Calculated properties

crystal & symmetry & functional & incompressibility [GPa] \\
\hline
tetragonal TiPtAg & I4mm, No. 107 & HSE06 hybrid DFT & 160 \\
Cs2TlCl5 & I4mm & DFT (PBEsol) & 10 \\